The (001) surface of CoPd (space group Fd-3m) (3.8 Å film) was studied in MEAM (force field), where its surface energy per unit area equals 1.94 J/m^2.
BGaNSb (11-20) (space group No. 160) (5.2 Å film) was studied in LDA (remark: doubtful: it includes the strain energy of another functional's geometry), where its surface energy per unit area equals 0.74 J/m^2.